Formula, Symmetry, System, Functional, Remark, Ionization potential [eV]
barium strontium tungsten oxide Ba2SrWO6, C2/m, "(010) facet, d_slab = 6.0 Å", WC, -, 4.19
potassium magnesium tin telluride K2MgSnTe4, I-42m, "(100) facet, d_slab = 4.3 Å", SOGGA, -, 5.45
cadmium mercury telluride Cd2HgTe3, Imm2, "(010) facet, d_slab = 13.8 Å", DFT (LDA), -, 5.19
Pt2SSe3, -, "neutral Pt vacancy (next to 2 S and 4 Se) in a sheet, 24-atom cell", DFT-PBEsol, -, 5.27
cadmium mercury zinc telluride Cd2Hg2ZnTe5, I-4m2, "(100) facet, d_slab = 9.1 Å", DFT-r2SCAN, -, 5.28
1T-HfS2, P-3m1, "sheet, 1 layer", rev-vdW-DF2, -, 6.51
Li2BaSrSb2, P-3m1, "(11-20) surface, 12.1 Å film", DFT-HSE06, -, 3.85
12H-CdI2, P-3m1, "sheet, 1 layer", HSEsol, -, 7.02
yttrium silver selenide YAgSe2, P-42_1m, "(001) facet, d_slab = 12.8 Å", DFT-PBEsol, -, 5.42
BiIn3Sb2Te9, Cm, "nanosheet, 1 ML", r2SCAN+rVV10+SOC, doubtful, 5.27
UPb2TeO8 (001), P2_1/c, d_slab = 4.0 Å, DFT-PBEsol, -, 6.03
Rh2WO6, P42/mnm, "(001) surface, 13.5 Å film", rMS-RPBEl, -, 3.91